compound	space group	case	theory	result
LiRuF6(2-1-16)	R-3	-	r2SCAN	surface energy per unit area 0.21 J/m²
double perovskite La2NiOsO6(100)	-	-	r2SCAN	surface energy per unit area 1.35 J/m²
Heusler Ni2ZrIn	Fm-3m	gap: HSE06, wavelength: 365, period: 100, width: 30, height: 200	Meep, on r2SCAN	wire-grid polarisation extinction ratio for 365 nm light 48.3 dB; wire-grid polarizer transmittance at 365 nm 56 %
Cu4TiTe4	I-42m	-	r2SCAN	bulk modulus B0 57 GPa
HgZrS2	P-3m1	-	rev-vdW-DF2	density 5.70 g cm⁻³; energy relative to competing phases 31 meV per atom
TlMoO2(PO4)	Fddd	(111) surface	r2SCAN	ionisation energy 7.67 eV
In11S16	P-4m2	-	r2SCAN	r2SCAN resistivity of a square wire of width 8 nm at 300 K, including any spin-orbit correction 236.2 μΩ cm; electron transport relaxation time τtr at 300 K (Drude model, r2SCAN, incl. any SOC correction) 7.8 fs; Ziman resistivity ρe-ph at T = 77 K 25.87 μΩ cm; plasma frequency (r2SCAN, with any SOC correction) 1.91 eV; r2SCAN phonon-limited temperature coefficient of resistivity α at 300 K with any correction for spin-orbit coupling 0.369 % per K; resistivity along the most resistive direction divided by that along the least resistive (r²SCAN, any spin-orbit correction included) 1.34
zinc-blende beryllium sulphide	F-43m	-	r2SCAN+rVV10	r2SCAN full-QHA average linear CTE at 300 K 6.5 ppm/K; fraction of the positive contribution to thermal expansion canceled by modes with negative Grüneisen parameters at 300 K (r2SCAN) 0.00 %
Sc2ZnN	Cmcm	-	r2SCAN	ρλ 21.1 10⁻¹⁶ Ω m²; resistivity × electron MFP, best axis 10.2 10⁻¹⁶ Ω m²; resistivity scaling figure of merit ρ0 × λ (worst axis) 89.6 10⁻¹⁶ Ω m²; majority-minus-minority spin polarisation of the current 0.00 %
CaNi4In6	P-6m2	spin-orbit: if heavy	linear response in r2SCAN	total EPC strength 0.21
YAgIn2	P4/mmm	-	r2SCAN	density 7.65 g cm⁻³; energy relative to competing phases 49 meV per atom; cohesion energy 3.37 eV atom⁻¹; total DOS at the Fermi energy 0.58 per eV per atom
YNi4Cu8(210)	I4/mmm	spin polarisation off	r2SCAN	surface energy per unit area 1.91 J/m²
CaAg4Al8(101)	I4/mmm	-	r2SCAN	surface energy per unit area 0.88 J/m²
Zn2VO4	P4122	-	r2SCAN with the gap of HSE06, with independent particles	extinction coefficient κ of the film at a wavelength of 193 nm 0.63; n (film, λ = 193 nm) 2.28
TlPb2Se3	Immm	-	r2SCAN+rVV10	enthalpy of formation -0.54 eV atom⁻¹
sarcopside-type Ni3(PO4)2	P21/c	-	Boltzmann equation in the hybrid HSE06	relative coherence contribution to the lattice thermal conductivity at 300 K (BTE, HSE06) 5.00 %; HSE06 average phonon linewidth-to-frequency ratio at 300 K 1.7 %